Calculated properties

[r²SCAN and r²SCAN+rVV10] In3AlSb4 (I-42m): highest LO frequency of the IR-active modes = 309 cm-1
[DFT (r2SCAN)] Pd₄Au₃In (I4/mmm): ωp = 4.5 eV, root-mean-square Fermi velocity = 0.84 ×10⁶ m/s, ħω_ln = 11 meV, root-mean-square phonon energy ħω_2 weighted by electron–phonon coupling = 13 meV, EPC constant λ × second moment of the phonon energy ⟨ω²⟩ = 15 meV², energy below which phonons contribute 50% of the EPC constant λ = 12 meV
[r²SCAN+rVV10] CaSn2O3 (Pnma): Ca root mean square displacement (1D RMSD) at 298 K = 0.100 angstrom, Sn root mean square displacement (1D RMSD) at 298 K = 0.105 angstrom, O root mean square displacement (1D RMSD) at 298 K = 0.110 angstrom
[DFT (r2SCAN)] Cu₂PdO₄ (P1̄), for T = 300 K: phonon frequency below which 50% of the heat is carried for a grain size of 100 nm = 104 cm-1, phonon frequency below which 90% of the heat is carried for a grain size of 100 nm = 225 cm-1
[HSE06 with spin–orbit coupling] Ca3SnF2 (Cmcm), holes: Seebeck coefficient α for a doping density of 1e+18/cm³ at 600 K = 676 μV K⁻¹, Seebeck coefficient α for a doping density of 1e+19/cm³ at 600 K = 478 μV K⁻¹, Seebeck coefficient α for a doping density of 1e+20/cm³ at 600 K = 283 μV K⁻¹, Seebeck coefficient α for a doping density of 1e+21/cm³ at 600 K = 108 μV K⁻¹
[DFT (r2SCAN)] YSc₅N₆ (C2/m): Sc–N nearest-neighbor distance = 2.21 angstrom, Y–N nearest-neighbor distance = 2.35 angstrom
[DFT (r2SCAN)] L21 Fe₂VSi: frequency of the strongest Raman-active phonon = 284 cm-1
[DFT (r2SCAN)] SrCaSn2O6 (Pmc21), at 600 K: third-order anharmonic force in classically sampled thermal configurations as a percent of the harmonic force = 21, percentage share of four-phonon interactions in the scattering of heat-conducting phonons = 15, Wigner coherence term as a percentage of total κL = 27
[DFT (r2SCAN)] ErAsSe (Pnma): rms displacement of Er along the a axis at 298 K = 0.083 angstrom, root-mean-square displacement of erbium atoms along b at 298 K = 0.072 angstrom, square root of the c-axis mean-square displacement (MSD) of Er at 298 K = 0.072 angstrom, rms displacement of As along the a axis at 298 K = 0.084 angstrom, root-mean-square displacement of arsenic atoms along b at 298 K = 0.082 angstrom, square root of the c-axis mean-square displacement (MSD) of As at 298 K = 0.079 angstrom
[r²SCAN with spin–orbit coupling] Ca2MgO3 (Immm), electrons: largest ratio of power factor to scattering time at 300 K with a thermopower of at least 100 μV/K in magnitude = 7.9 ×10¹⁰ W/(m K² s), largest ratio of power factor to scattering time at 600 K with a thermopower of at least 100 μV/K in magnitude = 32 ×10¹⁰ W/(m K² s)
[DFT (r2SCAN)] LaSiO₃F (P6̄2c), for T = 600 K: third-order anharmonic force in classically sampled thermal configurations as a percent of the harmonic force = 20, percentage share of four-phonon interactions in the scattering of heat-conducting phonons = 17, Wigner coherence term as a percentage of total κL = 44
[DFT (r2SCAN)] Ag₂S (Cmcm): ω_max = 310 cm-1, highest LO phonon frequency at Γ = 302 cm-1, average phonon frequency ⟨ω⟩ = 124 cm-1, Debye characteristic temperature from the first moment of the phonon spectrum = 239 K, largest gap in the vibrational density of states (VDOS) = 88 cm-1, zero-point energy correction = 23.2 meV/atom [experiment: Ag2S (α, monoclinic, P21/c): Debye temperature = 70 K]
[DFT (r2SCAN)] HoAgSe₂ (I4₁md) (remark: has imaginary modes): ε∞ = 7.92, optical refractive index = 2.81, refractive index anisotropy (Δn) = 0.156, below-bandgap Fresnel reflectance = 0.226, electronic polarizability αe = 16.2 Å³ per formula unit, highest LO frequency of the IR-active modes = 216 cm-1
[r²SCAN with spin–orbit coupling] ZrW₂O₈ (P3̄m1), holes: maximum power factor divided by relaxation time at 300 K = 24 ×10¹⁰ W/(m K² s), maximum power factor divided by relaxation time at 600 K = 30 ×10¹⁰ W/(m K² s), maximum power factor divided by relaxation time at 900 K = 30 ×10¹⁰ W/(m K² s)
[DFT (r2SCAN)] ZnAl₂S₄ (I4̄): square root of the c-axis mean-square displacement (MSD) of Zn at 298 K = 0.110 angstrom, square root of the mean-square displacement (MSD) of Zn along an axis normal to c at 298 K = 0.103 angstrom, square root of the c-axis mean-square displacement (MSD) of Al at 298 K = 0.090 angstrom, square root of the mean-square displacement (MSD) of Al along an axis normal to c at 298 K = 0.093 angstrom, square root of the c-axis mean-square displacement (MSD) of S at 298 K = 0.095 angstrom, square root of the mean-square displacement (MSD) of S along an axis normal to c at 298 K = 0.095 angstrom
[DFT (r2SCAN)] Cd2GeAs4 (Pnma) (remark: without LO-TO splitting): highest Γ-point phonon frequency = 285 cm-1